Simulation summary

r²SCAN+rVV10 predicts that polar orthorhombic ZrO2 (space group 29) with cation-site Ca at 3.12% and compensating O vacancies on 1.56% of the O sublattice (Zr31CaO63 SQS (one configuration), (111) film strained biaxially by 0%, collective polarization reversal, o-t-o path) (remark: this method missed its lab check; real films switch at far lower fields) has an intrinsic coercive field from the maximum slope of the switching path, forward of 8.0 MV/cm and a theoretical intrinsic coercivity from the steepest slope of the polarization-reversal path, backward of 6.0 MV/cm.